Calculated properties

1T-zirconium(IV) telluride [No. 164] was studied in r²SCAN+D3(BJ), where its density of states within about 0.4 eV of the Fermi energy equals 0.259 states/eV per atom.
Within r2SCAN meta-GGA, cubic Sc4Se3Te [No. 221] is found to have a density of states within about 0.4 eV of the Fermi energy of 0.680 states/eV per atom.
spinel FeS4Yb2 was studied in DFT (PBEsol) (remark: doubtful), where its density of states within about 0.4 eV of the Fermi energy equals 3.152 states/eV per atom and its spin polarization near E_F equals 26.62 %.
Within DFT (PBEsol), Ni substituting for Pt in Mg5Rh2Pt [Pbam] (1 in 4) is found to have a density of states within about 0.4 eV of the Fermi energy of 0.404 states/eV per atom.
Within r²SCAN+SOC, a neutral Al-on-vanadium antisite defect (Al(V)) (site 2 of 2) in hexagonal AlC2InV4 [No. 187] (32-site supercell) is found to have a density of states within about 0.4 eV of the Fermi energy of 0.558 states/eV per atom.
Within DFT (PBEsol), monoclinic C9Mo8Sr [No. 9] (middle impurity pair) is found to have a density of states within about 0.4 eV of the Fermi energy of 0.472 states/eV per atom.
Within r2SCAN meta-GGA, a neutral Nb vacancy (site 3 of 4) in Ta2Nb4C3 [Cm] (27-atom cell) is found to have a density of states within about 0.4 eV of the Fermi energy of 0.434 states/eV per atom.
Substitutional Bi on the Mo site (Bi(Mo)) in A15 AlMo3 (sublattice concentration 1/24) was studied in r2SCAN meta-GGA, where its density of states within about 0.4 eV of the Fermi energy equals 0.516 states/eV per atom.
tetragonal Cu5Ga2Mg [No. 123] was studied in r2SCAN meta-GGA, where its density of states within about 0.4 eV of the Fermi energy equals 0.245 states/eV per atom.
Substitutional As on the S site (As(S)) (site 4 of 4) in triclinic Pt5S4Se3Te3 [No. 1] (sublattice concentration 1/8) was studied in r2SCAN meta-GGA, where its density of states within about 0.4 eV of the Fermi energy equals 0.209 states/eV per atom.
Within r²SCAN+rVV10, Hf substituting for Mo in WMoSi2 [P4mm] (1 in 8) is found to have a density of states within about 0.4 eV of the Fermi energy of 0.318 states/eV per atom.
rhombohedral Fe2O6ScSn [No. 146] was studied in DFT (PBEsol), where its density of states within about 0.4 eV of the Fermi energy equals 0.676 states/eV per atom, its spin polarization near E_F equals 1.87 % and its largest local spin magnetic moment μ_spin equals 3.461 μ_B.